MoW5 (space group Cmmm), (010) surface, 13.5 Å film by DFT (LDA) => WF 4.70 eV
Ba3Al3SiGe2(10-10) (space group R32), film thickness 4.4 Å by DFT-PBE (remark: doubtful) => WF 2.69 eV
HfWC(11-20) (space group P3m1), film thickness 4.6 Å by DFT-PBEsol => WF 3.59 eV
Bi2In2As3Br3 (space group Cm), freestanding sheet, 3 monolayers by PBE+D3(BJ) (remark: doubtful) => WF 5.31 eV
PbGe (space group F-43m), (110) surface, 13.7 Å film by AM05 => WF 4.14 eV
Sn2PtSSe5, substitutional In on the Sn site (In_Sn) (next to 1 S and 5 Se) in a sheet, 16.7% In-doped by DFT-PBEsol (remark: doubtful) => WF 5.81 eV
HfZrN2 (space group P4/mmm), (110) surface, 4.6 Å film by DFT-PBE => WF 2.76 eV
RhSn(001) (space group P2_13), film thickness 10.2 Å by rSCAN => WF 4.49 eV